{"compound": "the product complex of the gas-phase abstraction Ir(acac)(CO)2 + O → Ir(CH3C(O)CHC(CH2)O)(CO)2 + OH", "system": "triplet; acac: acetylacetonate", "method": "PBE0-D3(BJ)//ωB97X-D3(BJ)", "remark": "not checked against measurements", "enthalpy minus the summed enthalpies of the isolated reactants, all at 298 K [kJ mol⁻¹]": -143.4}
{"compound": "gas-phase reaction ZnCl2(NCMe) → ZnCl2 + MeCN", "system": "NCMe: acetonitrile", "method": "a collision-limit estimate on r2SCAN-D4//PBE0-D3(BJ)", "remark": "not checked against measurements", "log10 of an upper bound on the high-pressure rate constant in s⁻¹ at 200 °C": 8.7, "log10 of an upper bound on the high-pressure rate constant in s⁻¹ at 300 °C": 10.0, "log10 of an upper bound on the high-pressure rate constant in s⁻¹ at 400 °C": 10.8}
{"compound": "theta-Al2O3", "space_group": "C2/m", "system": "Ga on Al's site next to interstitial H, charge 0, spin 1/2, on the Al site with 4 O at a mean 1.77 Å, about C1 symmetry, nucleus: Ga with 4 O at 1.83 to 1.89 Å and 1 H at 1.97 Å, part of the defect, 1.97 Å from the atom with the most spin", "method": "DD-PBE0 on HSE06 geometries", "remark": "this charge is never the stable one", "⁶⁹Ga quadrupolar coupling constant CQ [MHz]": 14.8, "atomic spin population (Voronoi partitioning) [electrons]": 0.027}
{"compound": "fluorinated monoclinic HfO2(-111), with 18.3 F per nm²", "system": "Ta atom (bonded to 5 Cl, and to F of the surface) of intact adsorbed TaCl5, coverage 0.76 per nm²", "method": "r2SCAN on r2SCAN+rVV10 geometries", "remark": "the surface is metastable, as it has a lower form; partly dissociated, with a bond stretched by over 18%; a bond of the surface opens", "ground-state Bader charge of Ta [e]": 2.58, "Q_Bader of Ta (final state, incl. core-hole charge) [e]": 2.32, "gain in QTAIM electron population of the adsorbate due to the core hole (exaggerates the charge transfer)": 0.16}
{"compound": "wurtzite GaN", "space_group": "P63mc", "system": "Li_Ga-O_N associate, charge -1, atom: Li with 3 N at 2.00 to 2.01 Å and 1 O at 2.12 Å, part of the defect", "method": "PBEsol ΔSCF on r2SCAN geometries", "remark": "such values missed their lab check, which had only other elements", "Li 1s core-level binding energy shift relative to substitutional Li on the Ga site in charge state -2 [eV]": 0.90}
{"compound": "amorphous Ga-Zn oxide (Ga:Zn = 1:2)", "system": "O atom (bonded to 4 Zn; 2.66 Å from the defect) at interstitial H (charge +1; as a hydroxyl; nearest metals Ga at 2.5 Å, Zn at 2.6 Å, Zn at 2.7 Å, Ga at 2.8 Å and Zn at 3.0 Å)", "method": "HSE06 on r2SCAN geometries", "remark": "such values missed their lab check; a learned potential made the glass; includes a lasting rearrangement of the glass", "C_Q(¹⁷O) [MHz]": -1.93}
{"compound": "ZrO2:Al (12.5 cat%) in the monoclinic P21/c phase with compensating V_O on 3.12% of sites", "system": "on a (111) polar-phase template at +2% epitaxial strain, in its own energetically favored orientation, one Zr28Al4O62 quasirandom configuration", "method": "LDA", "remark": "not checked against measurements; the polar phase is strongly distorted", "ΔE relative to the polar Pca2_1 film [meV per formula unit]": 12.8}
{"compound": "isolated silver adatom on the (111) surface of rhodium subjected to 1.5% tensile biaxial strain", "method": "transition-state theory on r2SCAN+rVV10 with PBEsol's prefactor", "remark": "not checked against measurements; the slab's magnetism may be an artefact; only a scale, as the barrier is under 3 kT", "surface-diffusion hop rate per path, lowest-barrier direction, 100 °C [s⁻¹]": 8e+10, "surface-diffusion hop rate per path, lowest-barrier direction, 250 °C [s⁻¹]": 1.8e+11, "surface-diffusion hop rate per path, lowest-barrier direction, 400 °C [s⁻¹]": 2.8e+11}
{"compound": "surface reaction AlH(CH3)2* → Al(CH3)2* + H* over Al3Sc(111) (Al/Sc termination) at a Me-amd coverage of 2.5 per nm²", "system": "2.03 nm² cell, Me-amd: N,N'-dimethylacetamidinate", "method": "harmonic transition-state theory on RPBE//rev-vdW-DF2", "log10 of the reverse rate constant in s⁻¹ at 300 °C, per site at unit coverages": 10.0, "log10 of the unblocked reaction probability per gas-surface encounter at 300 °C (no blocking by the layer)": -10.4}
{"compound": "short-circuited Ni(001)/PbZr0.5Ti0.5O3(001)/Ni(001) capacitor with a tetragonal P4mm film", "system": "16 cation planes thick, ending in (Zr,Ti)O2 below and PbO above, ordered alloy, fcc Ni strained to fit the film, single domain, at the top electrode", "method": "PBEsol on r2SCAN+rVV10 geometries", "remark": "the same calculation in r2SCAN+rVV10 missed its lab check; an interface reacted; carriers spilled into the film in r2SCAN+rVV10, so barriers and fields reflect a pinned band edge, not the interface; includes any change in the interface's bonding", "n-type Schottky barrier for P away from the electrode relative to P toward it [eV]": 0.09}
{"compound": "BN", "space_group": "F-43m", "system": "Mg on B's site next to Mg on B's site, charge 0, spin 1, about C2v symmetry, nucleus: N with 2 B at 1.46 to 1.47 Å and 2 Mg at 1.86 Å, with the most spin", "method": "r2SCAN on HSE06 geometries", "remark": "probably depends on the cell's size; the sign means little, as η is near 1", "quadrupolar coupling constant CQ for nitrogen-14 [MHz]": -2.78}
{"compound": "ordered Ga0.875Al0.125As", "space_group": "F-43m", "system": "Ge_Ga defect, alloy with ordered site occupancy, 4a crystallographic site with 4 adjacent arsenic atoms, 2.46 Å away on average", "method": "r²SCAN", "Q_Bader(Ge), q = +1 [e]": 0.54}
{"compound": "the gas-phase dissociative electron attachment e⁻ + SbCl2(OiPr) → SbCl(OiPr) + Cl⁻", "method": "B2GP-PLYP-D3(BJ)//ωB97X-D3(BJ)", "remark": "not checked against measurements", "thermodynamic threshold energy at 0 K [eV]": 0.02}
{"compound": "amorphous oxide of Ga and Zn in the atomic ratio 1:1", "system": "O atom (neighbours Ga at 1.87 Å (which has 4 O), Zn at 1.97 Å (4 O), Zn at 2.05 Å (4 O), Zn at 2.07 Å (4 O)), melt-quench model no. 7, without defects, 1 eV smearing, energy calibration from the experimental ZnO peak position", "method": "r2SCAN with half a core hole", "remark": "not checked against measurements; a learned potential made the glass", "O K-edge peak absorption cross section (single peak) [Mb]": 1.59}
{"compound": "Mo", "space_group": "Im-3m", "system": "interstitial N paired with Ru substituting for Mo, periodic simulation cell of 108 sites", "method": "PBEsol on rescaled r2SCAN geometries", "remark": "not checked against measurements; the interaction reaches far, so further shells and periodic images may matter", "binding energy of the lowest-energy configuration found (positive = attractive) [eV]": 0.244}
{"compound": "diamond (C)", "system": "Ge_C-V_C associate, charge -1, spin 1/2, about C2h symmetry, nucleus: C with 3 C at 1.51 to 1.54 Å and 1 Ge at 2.00 Å, 2.74 Å from the atom with the most spin, mean of 2 alike", "method": "DD-PBE0 on HSE06 geometries", "isotropic ¹³C hyperfine coupling constant [MHz]": -12.0, "¹³C anisotropic hyperfine parameter b (A∥ = a + 2b) [MHz]": -1.03, "atomic spin population (Voronoi partitioning) [electrons]": -0.010}